First-principles data

Sc2GaTe (space group Cmcm, no. 63) was studied in r²SCAN+rVV10, where its atomic volume equals 22.3 Å³ per atom. Er5NiPb3 (space group P63/mcm, no. 193) was studied in r2SCAN (remark: 4f moments left out), where its magnetization M equals 0.00 μ_B/atom.